First-principles data

[PBEsol ΔSCF on r2SCAN+rVV10 geometries] hydroxylated monoclinic HfO2(-111), with 2.3 terminal OH and 2.3 bridging OH per nm², O atom (bonded to C, and to Hf of the surface; O-C 1.27 Å, O-surface Hf 2.20 Å) of intact adsorbed CoCp(CO)2, coverage 0.76 per nm² (remark: its lab check passed, but had no case like this; a bond of the surface opens): BE(O 1s) relative to E_vac of the surface prior to adsorption (single-line experimental calibration) = 536.54 eV, O 1s chemical shift referenced to the substrate's own O 1s line = 1.19 eV